Crystal	Symmetry	System	Theory	Remark	Result	experimental value
Au5Sc	C2/m	-	PBEsol	-	lattice constant a 9.203 Å; lattice constant b 4.068 Å; lattice constant c 5.812 Å; density 16.46 g/cm³; mean distance to the nearest neighbour 2.870 Å; β of the conventional cell 107.2 °	-
Sc2ZnGa	-	(110) film, about 9 Å thick	PBEsol	-	lattice constant a 4.668 Å; lattice constant b 6.602 Å; mean distance to the nearest neighbour 2.850 Å; height between the outermost atoms 7.158 Å	-
Al6Ga2As5Sb3	Cm	-	r²SCAN	-	lattice constant a 7.176 Å; lattice constant b 4.143 Å; lattice constant c 27.24 Å	-
Zr3NbC4	Cmmm	-	r²SCAN	-	lattice constant a 6.579 Å; lattice constant b 9.285 Å; lattice constant c 3.287 Å	-
Rb2K4SbBi	P-6m2	Sr substituting for Rb (next to 3 Bi and 6 K), 25% Sr	r²SCAN	-	lattice constant a 6.204 Å; lattice constant c 11.01 Å; mean distance from the doped site to its 9 nearest neighbours 3.957 Å; change in volume per atom -1.927 %	-
AlMg6O8	Fm-3m	-	r²SCAN	-	lattice constant a 8.352 Å	-
BaAgBiS3	P21/m	-	r²SCAN	-	lattice constant a 8.555 Å; lattice constant b 4.174 Å; lattice constant c 9.200 Å	-
L10 NiFe	P4/mmm	-	r²SCAN	-	lattice constant a 2.511 Å; lattice constant c 3.537 Å	a = 2.533, c = 3.582 Å (tetrataenite, X-ray diffraction)
TaBaSe3	P6_3/mmc	-	r²SCAN	-	lattice constant a 7.241 Å; lattice constant c 5.880 Å; density 6.907 g/cm³; mean distance to the nearest neighbour 2.804 Å; shortest distance between two atoms 2.613 Å	-
CoFe7	Fmmm	-	PBEsol	doubtful	lattice constant a 4.802 Å; lattice constant b 7.022 Å; lattice constant c 9.604 Å; density 9.227 g/cm³; mean distance to the nearest neighbour 2.399 Å; shortest distance between two atoms 2.397 Å	-
Zn2SeTe	Cm	-	r²SCAN	-	lattice constant a 15.45 Å; lattice constant b 4.164 Å; lattice constant c 9.917 Å	-
Al3ZnCa3Ge2	P31m	point defect Cu_Ge, 1 out of 6	r²SCAN	-	lattice constant a 7.044 Å; lattice constant c 4.335 Å; mean distance from the doped site to its 9 nearest neighbours 2.903 Å; change in volume per atom -0.486 %	-
ZnAgCr4Se8	I-4m2	point defect Br_Se (next to 1 Ag and 3 Cr), 1 out of 16	r²SCAN	-	lattice constant a 7.524 Å; lattice constant c 10.65 Å; mean distance from the doped site to its 4 nearest neighbours 2.660 Å; change in volume per atom 1.024 %	-
Mo2WNb	F-43m	point defect Ti_W, 1 out of 8	r²SCAN	-	lattice constant a 6.375 Å; mean distance from the doped site to its 8 nearest neighbours 2.778 Å; change in volume per atom -0.002 %	-
PdIrNb2	P4/mmm	-	r²SCAN	-	lattice constant a 2.825 Å; lattice constant c 8.015 Å; density 12.58 g/cm³; mean distance to the nearest neighbour 2.790 Å; shortest distance between two atoms 2.778 Å	-
ZnCu4Sr2Si3	P-4m2	-	r²SCAN	-	lattice constant a 4.181 Å; lattice constant c 9.991 Å	-